Computed values

| compound | system | theory | remark | NQCC C_Q for ¹⁷O [MHz] |
|---|---|---|---|---|
| InGaZnO4 quenched into the amorphous state at 3 K ps⁻¹ | O atom (bonded to 1 In, 2 Ga and 1 Zn at 1.90 to 2.39 Å), defect-free, quenched sample 8 | LAK on r²SCAN geometries | such values missed their lab check; a learned potential made the glass | -1.95 |